Simulation summary

Ga₂GeSe (110) surface (I4̄2d), d_slab = 8.1 Å; DFT-PBEsol; surface energy γ: 0.60 J m⁻²
LaNiCu₂ (R3m), V_Cu× defect (10-fold site), 32-atom cell, μi = μi(pure element); DFT-PBEsol; energy of formation: 0.81 eV
Hf5In3 (P4/mmm), (110) surface, 10.9 Å film; BLYP (remark: doubtful: it includes the strain energy of another functional's geometry); surface energy γ: 1.12 J m⁻²
CrPt₅ (110) surface (P4/mmm), d_slab = 7.7 Å; hybrid DFT (HSE06); N(E) within ~0.2 eV of EF: 0.534 states/eV per atom; degree of spin polarisation around EF: 20.64 %; largest on-site spin moment: 3.891 Bohr magnetons
Sc₄CNO₂ (I4/mmm), V_C× defect, 40-atom cell, μi = μi(pure element); DFT (LDA) (remark: doubtful: it includes the strain energy of another functional's geometry); energy of formation: 1.33 eV
ZrPtSi (P6₃mc), Cu_Pt defect, 1 in every 12 substituted; DFT-PBEsol; substitution energy E_sub: 1.56 eV
GaAl₅PAs₅ (R3), Al_As× defect (site 2 of 3), 24-atom cell, μi = μi(pure element); PET-OMat-S (machine-learned potential); energy of formation: 3.15 eV
Ba₃FeTa₂O₉ (P3̄m1), V_O× defect (next to 2 Ta), 30-atom host supercell; r²SCAN+rVV10; N(E) within ~0.4 eV of EF: 0.122 states/eV per atom; degree of spin polarisation around EF: -54.36 %; cell spin magnetic moment: 7.619 Bohr magnetons; largest on-site spin moment: 3.554 Bohr magnetons